Ga<sub>2</sub>AlAs<sub>2</sub>Bi in P3m1
functional: PET-OMAD-S (machine-learned potential)
remark: without LO-TO splitting
highest Γ-point phonon frequency: 346 cm-1

UBC in Cmcm, +0.8% biaxial strain in the (001) plane
functional: PET-OMat-S (machine-learned potential)
remark: without LO-TO splitting
highest Γ-point phonon frequency: 935 cm-1

HgBe4Se2Te3 in R3m
functional: MACE-MPA-0+D3(BJ) (machine-learned potential)
remark: without LO-TO splitting
highest Γ-point phonon frequency: 543 cm-1

LiTaS<sub>3</sub> in Pnma
functional: MACE-MPA-0+D3(BJ) (machine-learned potential)
remark: without LO-TO splitting
highest Γ-point phonon frequency: 472 cm-1

Ag<sub>2</sub>TlO<sub>4</sub> in I4<sub>1</sub>/a
functional: MACE-MPA-0 (machine-learned potential)
remark: without LO-TO splitting
highest Γ-point phonon frequency: 501 cm-1

MgSn<sub>4</sub>S<sub>5</sub> in I4/m
functional: MACE-MPA-0 (machine-learned potential)
remark: without LO-TO splitting
highest Γ-point phonon frequency: 231 cm-1

MgAg<sub>6</sub>Al in P4/mmm
functional: GAM
remark: without LO-TO splitting
highest Γ-point phonon frequency: 230 cm-1

ScCu<sub>5</sub> in F-43m
functional: GGA-PBEsol
remark: without LO-TO splitting
highest Γ-point phonon frequency: 362 cm-1

Na<sub>2</sub>BeGeAs<sub>2</sub> in P3m1
functional: GGA-PBEsol
remark: without LO-TO splitting
highest Γ-point phonon frequency: 605 cm-1

LiRuC<sub>2</sub>O<sub>6</sub> in R-3
functional: PET-OMat-S (machine-learned potential)
remark: without LO-TO splitting
highest Γ-point phonon frequency: 1333 cm-1

Y<sub>2</sub>TeO<sub>6</sub> in I-42m
functional: MACE-MPA-0 (machine-learned potential)
remark: without LO-TO splitting
highest Γ-point phonon frequency: 805 cm-1

K<sub>2</sub>ZrI<sub>4</sub>Br<sub>2</sub> in I4/m
functional: GGA-PBEsol
remark: without LO-TO splitting
highest Γ-point phonon frequency: 232 cm-1

RbZnSeH in R-3m
functional: PET-OMAD-S (machine-learned potential)
remark: without LO-TO splitting
highest Γ-point phonon frequency: 1630 cm-1

C<sub>6</sub>H<sub>8</sub>As<sub>2</sub>O<sub>4</sub>S in P2<sub>1</sub>/m
functional: rVV10
remark: without LO-TO splitting
highest Γ-point phonon frequency: 3221 cm-1

ordered SrAuAs<sub>0.5</sub>Sb<sub>0.5</sub> in P-6m2
functional: MACE-MPA-0 (machine-learned potential)
remark: without LO-TO splitting
highest Γ-point phonon frequency: 168 cm-1

ScRuC<sub>2</sub> in P4/nmm
functional: GGA-PBEsol
remark: without LO-TO splitting
highest Γ-point phonon frequency: 1217 cm-1

LiSeAsO in Cm
functional: optPBE-vdW
remark: without LO-TO splitting
highest Γ-point phonon frequency: 745 cm-1

Lu2AsSb in R-3m
functional: SevenNet-l3i5 (machine-learned potential)
remark: without LO-TO splitting
highest Γ-point phonon frequency: 160 cm-1

La<sub>4</sub>RhLi<sub>2</sub>In in R-3m
functional: MACE-MPA-0 (machine-learned potential)
remark: without LO-TO splitting
highest Γ-point phonon frequency: 263 cm-1

Ti<sub>3</sub>V<sub>3</sub>MoNi in R-3
functional: GGA-PBEsol
remark: without LO-TO splitting
highest Γ-point phonon frequency: 334 cm-1

Nb<sub>2</sub>VCr<sub>2</sub>N<sub>5</sub> in R3m
functional: MACE-MPA-0 (machine-learned potential)
remark: without LO-TO splitting
highest Γ-point phonon frequency: 499 cm-1

La<sub>2</sub>CoIn<sub>8</sub> in P4/mmm
functional: PET-OMat-S (machine-learned potential)
remark: without LO-TO splitting
highest Γ-point phonon frequency: 167 cm-1

Mg<sub>4</sub>Co<sub>8</sub>Al<sub>3</sub>Si in Pm-3m
functional: GGA-PBEsol
remark: without LO-TO splitting
highest Γ-point phonon frequency: 403 cm-1

C22H12N2O2S in P-1, at 0.5 GPa
functional: rVV10
remark: without LO-TO splitting
highest Γ-point phonon frequency: 3183 cm-1

Y<sub>3</sub>FeGa<sub>5</sub> in P-62m
functional: SevenNet-l3i5 (machine-learned potential)
remark: without LO-TO splitting
highest Γ-point phonon frequency: 174 cm-1

ZnBi<sub>2</sub> in P6/mmm
functional: SevenNet-0 (machine-learned potential)
remark: doubtful: it relaxed to a cell whose proportions differ from the given one's by over 8%; without LO-TO splitting
highest Γ-point phonon frequency: 57 cm-1

Au<sub>3</sub>Cd<sub>4</sub> in I4/mmm
functional: GGA-PBEsol
remark: without LO-TO splitting
highest Γ-point phonon frequency: 150 cm-1

Cs<sub>2</sub>PtTeO<sub>6</sub> in P-3m1
functional: GGA-PBEsol
remark: without LO-TO splitting
highest Γ-point phonon frequency: 680 cm-1

TaV<sub>5</sub> in P-3m1
functional: PET-OMat-S (machine-learned potential)
remark: without LO-TO splitting
highest Γ-point phonon frequency: 249 cm-1

Na<sub>2</sub>AgP in Cmcm
functional: PET-OMAD-S (machine-learned potential)
remark: without LO-TO splitting
highest Γ-point phonon frequency: 320 cm-1

C32H30O8S2 in P-1, at 1 GPa
functional: PET-OMAD-S+D3(BJ) (machine-learned potential)
remark: without LO-TO splitting
highest Γ-point phonon frequency: 3118 cm-1

Sc<sub>2</sub>AuS in Cmcm
functional: PET-OMat-S (machine-learned potential)
remark: without LO-TO splitting
highest Γ-point phonon frequency: 331 cm-1